DFT results

manganese bismuth selenide (MnBi$_{2}$Se$_{4}$), freestanding sheet / LDA+U / magnetization M: 0.71 μ_B/atom
Fe3Co2Mn (P-3m1) / DFT-PBEsol / magnetization M: 2.11 μ_B/atom
Na2Cr6O13 (C2/m) / DFT-r2SCAN / magnetization M: 0.57 μ_B/atom
TiCr3O6 (R3), +4.5% shear strain between [1-100] and [0001] / LDA+U / magnetization M: 0.33 μ_B/atom
Mn$_{2}$Sb$_{2}$Te$_{5}$ (No. 164), +4.5% shear strain between [1-100] and [0001] / DFT (LDA) / magnetization M: 1.09 μ_B/atom
LaCoCu (Pnma) / DFT-PBE / magnetization M: 0.00 μ_B/atom
Fe-Mn-Ni compound Fe$_{4}$MnNi$_{2}$ (No. 166) / WC / magnetization M: 1.88 μ_B/atom
Mn$_{6}$Hg$_{2}$CN (No. 123) / DFT-PBE / magnetization M: 1.87 μ_B/atom
V2TaMoS8 (P-6m2), +2.25% biaxial strain in the (0001) plane / PBE+D3(BJ) / magnetization M: 0.15 μ_B/atom
MoReSe$_{3}$Te (No. 156) / rev-vdW-DF2 / magnetization M: 0.00 μ_B/atom
Rb2IrF6 (P-3m1) / DFT-HSE06 / magnetization M: 0.11 μ_B/atom
Fe6WO12 (P1) / PBE+U / magnetization M: 0.00 μ_B/atom
barium yttrium iron oxide (BaY$_{2}$FeO$_{5}$) (No. 127) / DFT-r2SCAN / magnetization M: 0.44 μ_B/atom
calcium iron manganese oxide (CaFe$_{2}$Mn$_{2}$O$_{8}$) (No. 12) / DFT-r2SCAN / magnetization M: 0.00 μ_B/atom
Fe3Co2Ni (P-3m1), +1.5% biaxial strain in the (0001) plane / DFT-PBEsol / magnetization M: 2.03 μ_B/atom
calcium nickel arsenide (CaNi$_{6}$As$_{4}$) (No. 187) / DFT-PBE / magnetization M: 0.00 μ_B/atom
calcium palladium cobalt antimonide (CaPdCoSb$_{2}$) (No. 115) / DFT-PBE / magnetization M: 0.00 μ_B/atom
sodium cobalt zinc oxide (Na$_{2}$Co$_{4}$Zn$_{2}$O$_{7}$) (No. 102) / PBE+U / magnetization M: 0.00 μ_B/atom
indium cobalt oxide (InCoO$_{3}$) (No. 221) / DFT (LDA) / magnetization M: 0.29 μ_B/atom
NiCl$_{2}$ (nickel chloride) (No. 102) / revTPSS / magnetization M: 0.00 μ_B/atom
silver titanium chromium oxide (Ag$_{3}$Ti$_{3}$CrO$_{8}$) (No. 166) / PBE+U / magnetization M: 0.20 μ_B/atom
Fe-Co compound FeCo$_{3}$ (No. 25) / optB86b-vdW / magnetization M: 1.80 μ_B/atom
Au-Co-Sn compound Au$_{5}$CoSn$_{2}$ (No. 25), at 2.5 GPa / BLYP / magnetization M: 0.19 μ_B/atom
Ti-V-Fe compound TiVFe$_{2}$ (No. 123), +3.6% uniaxial strain along [001], other dimensions held / DFT-PBEsol / magnetization M: 0.19 μ_B/atom